DFT results

| Crystal | Space group | System | Method | Remark | Result |
|---|---|---|---|---|---|
| fluorite-type niobium dihydride | Fm-3m, cubic | after r2SCAN structural relaxation | HSE06 + Boltzmann transport with a constant mean free path | the same calculation in r2SCAN missed its lab check | ordinary R_H (295 K, B → 0) -1.32 ×10⁻¹⁰ m³/C |
| c-indium oxide | - | Ti(In)-O(i), charge 0, spin 1/2, on the In site with 6 O at a mean 2.19 Å, about C1 symmetry, nucleus: In with 6 O at 2.12 to 2.27 Å, 2.64 Å from the atom with the most spin | HSE | this charge is never the stable one; the isotropic part lacks core polarization | smallest-magnitude principal component of the indium-115 hyperfine interaction -61.9 MHz; intermediate-magnitude principal value of the ¹¹⁵In hyperfine tensor -66.7 MHz; A(¹¹⁵In) principal value (largest in magnitude) -67.4 MHz |
| non-crystalline InGaZnO4 formed by cooling at 3 kelvin per picosecond | - | O atom (bonded to 2 In and 2 Zn at 1.97 to 2.18 Å), defect-free quenched configuration #3 | r²SCAN with semicore states | such values missed their lab check; a learned potential made the glass | C_Q(¹⁷O) -1.96 MHz |
| AlCl3 adsorbed on an amorphous HfO2 surface carrying 6.7 F per nm² | - | molecular adsorbate, areal density 0.84 nm⁻² | r²SCAN+rVV10 | one small patch, and a learned potential made the glass; the surface is metastable, as it has a lower form | surface deformation energy 0.99 eV; adsorbate strain energy (distortion/interaction analysis) 0.50 eV; adsorbate-slab interaction energy, excluding deformation energies -3.83 eV; ΔE_c,nl on adsorption (nonlocal dispersion term) -0.41 eV; ΔZPE of adsorption 0.04 eV; highest harmonic wavenumber of the adsorbate 667 1/cm |